Calculated properties

We ran r2SCAN on an O atom (bonded to 2 In and 1 Ga; 3.53 Å from the defect) at an O vacancy holding one H (charge +1; as H on metal; the missing O was bonded to 2 In and 1 Ga; nearest metals Ga at 1.9 Å, In at 2.1 Å, In at 2.7 Å, In at 3.5 Å and In at 3.6 Å) in non-crystalline InGaZnO$_4$ (remark: not checked against measurements; a learned potential made the glass; without the cell's charged background, about 0.2 eV higher per unit of positive charge; with the core hole its sign may differ) and found that its initial-state O 1s core-level shift (CLS) from the mean O binding energy in the defect-free film is 0.03 eV and its change in the atom's initial-state O 1s binding energy on introducing the defect is 0.04 eV.